With BLYP, we obtain for BiHf2KO6 [Amm2] a computed band gap of 3.5 eV.
With HSE, we obtain for Al2CTe [R3m] (+3% shear strain between [1-100] and [0001]) a computed band gap of 0.3 eV.
Calculations on Mo3STe7W [Pm] (+4.5% shear strain between [010] and [001]) with rev-vdW-DF2 yield a computed band gap of 0.0 eV.
With r²SCAN, we obtain for a freestanding sheet of GaInS2 a computed band gap of 2.4 eV.
Calculations on Al2InN4Sc [I-4] (-3% biaxial strain in the (001) plane) with GW (G0W0 from PBE) yield a computed band gap of 3.6 eV.
Calculations on BaH4Sr [P4/mmm] with HSE yield a computed band gap of 1.6 eV.
With PBE+rVV10L, we obtain for scheelite-type zirconium germanate a computed band gap of 4.0 eV.
Calculations on pyrite-type cadmium peroxide with HSE06@PBE yield a computed band gap of 3.0 eV.